First-principles data

GGA-PBEsol gives a lead dopant on a cadmium site (site 3 of 3) in Cd3Te5Zn2 (space group Cm) (1 of 9 replaced) a lattice constant a of 7.739 Å, a lattice constant b of 4.469 Å, a lattice constant c of 18.84 Å, a mean distance from the doped site to its 4 nearest neighbours of 3.042 Å and a change in volume per atom of 1.998 %.

GGA-PBEsol gives CuFe4NiPd2 (space group P4/mmm) a lattice constant a of 2.590 Å, a lattice constant c of 14.48 Å, a density of 9.547 g/cm³, a mean distance to the nearest neighbour of 2.528 Å and a mean distance from Cu to its 12 nearest neighbours of 2.551 Å.

r²SCAN gives a niobium dopant on a rhenium site (site 1 of 2) in MoO12Re3 (space group Pmmm) (1 of 6 replaced) a lattice constant a of 3.835 Å, a lattice constant b of 5.337 Å, a lattice constant c of 10.68 Å, a mean distance from the doped site to its 6 nearest neighbours of 1.960 Å and a change in volume per atom of 1.785 %.

r²SCAN gives an iridium dopant on an aluminum site in D019 trititanium aluminide (1 of 6 replaced) a lattice constant a of 5.712 Å, a lattice constant c of 4.651 Å, a mean distance from the doped site to its 12 nearest neighbours of 2.833 Å and a change in volume per atom of -0.817 %.

r²SCAN gives a hafnium dopant on a scandium site in L12 Ir3Sc (1 of 8 replaced) a lattice constant a of 3.922 Å, a mean distance from the doped site to its 12 nearest neighbours of 2.778 Å and a change in volume per atom of 0.238 %.

r²SCAN gives a phosphorus dopant on a vanadium site in alpha-vanadium(V) oxide (space group Pmmn) (1 of 8 replaced) a lattice constant a of 3.395 Å, a lattice constant b of 11.89 Å, a lattice constant c of 4.287 Å, a mean distance from the doped site to its 5 nearest neighbours of 1.801 Å and a change in volume per atom of -2.991 %.

r²SCAN predicts that an aluminum dopant on a magnesium site (next to 6 Ga and 6 Mg) in GaMg2 (space group P-62m) (1 of 24 replaced) has a lattice constant a of 5.432 Å, a lattice constant c of 4.653 Å, a mean distance from the doped site to its 12 nearest neighbours of 3.034 Å and a change in volume per atom of -0.622 %.

r²SCAN gives Al5As8GaIn2 (space group Pm) a lattice constant a of 7.084 Å, a lattice constant b of 4.085 Å and a lattice constant c of 13.55 Å.

r²SCAN predicts that Na substituting for Pb in rock-salt PbSe (space group Fm-3m) (1 in 16) has a lattice constant a of 6.147 Å, a mean distance from the doped site to its 6 nearest neighbours of 3.057 Å and a change in volume per atom of -1.510 %.

r²SCAN predicts that Sb substituting for Ge in Sr4GeTeI2 (space group P2/m) (1 in 4) has a lattice constant a of 8.298 Å, a lattice constant b of 4.756 Å, a lattice constant c of 8.312 Å, a mean distance from the doped site to its 6 nearest neighbours of 3.251 Å and a change in volume per atom of -0.538 %.

r²SCAN gives an aluminum dopant on a tin site in Ni3Sn (space group I4/mmm) (1 of 8 replaced) a lattice constant a of 3.760 Å, a lattice constant c of 7.004 Å, a mean distance from the doped site to its 12 nearest neighbours of 2.536 Å and a change in volume per atom of -1.480 %.

r²SCAN gives Cu substituting for Fe in Mn2FeNi (space group P4/mmm) (1 in 8) (remark: doubtful) a lattice constant a of 2.874 Å, a lattice constant c of 5.886 Å, a mean distance from the doped site to its 8 nearest neighbours of 2.518 Å and a change in volume per atom of 0.996 %.